Computed values

L12 TiPt3 [Pm-3m], (111) surface, 13.5 Å film
functional: DFT-PBEsol
surface energy per unit area: 2.0 J m-2